Simulation summary

BiAsSe2Te, sheet | DFT-PBE | a 4.078 Å | mean nearest-neighbor separation 2.824 Å | height difference Δz between the highest and lowest atoms 7.065 Å
hcp Ru (space group P63/mmc), at 16 GPa | DFT-PBEsol | a 2.654 Å | c lattice constant 4.189 Å | crystallographic density D_x 13.14 g/cm3 | mean nearest-neighbor separation 2.595 Å | shortest Ru–X distance (X in the first shell) 2.595 Å | longest Ru–X distance (X = first-shell neighbor) 2.654 Å; vs experiment: Ru (hcp, P63/mmc) at ambient pressure: a = 2.704, c = 4.281 Å; Ru (hexagonal close packed, P63/mmc) at ambient pressure: density 12.2 g/cm³
Ta5MoC3N3 (space group P3m1), -2% uniaxial strain along [11-20] | DFT-PBEsol | a 2.978 Å | c lattice constant 16.48 Å | crystallographic density D_x 14.34 g/cm3 | mean nearest-neighbor separation 2.170 Å | shortest Ta–X distance (X in the first shell) 2.162 Å | longest Ta–X distance (X = first-shell neighbor) 2.249 Å
GeBiSbTe4 (space group R3m) | rev-vdW-DF2 | a 4.314 Å | c lattice constant 41.57 Å | crystallographic density D_x 6.795 g/cm3 | mean nearest-neighbor separation 3.010 Å | shortest Sb–X distance (X in the first shell) 3.033 Å | longest Sb–X distance (X = first-shell neighbor) 3.163 Å